When the BaAl2Ge2 (103) surface [I4/mmm, #139] (terminated by Al over Ge) is calculated with r²SCAN, the surface energy is 0.56 J m-2.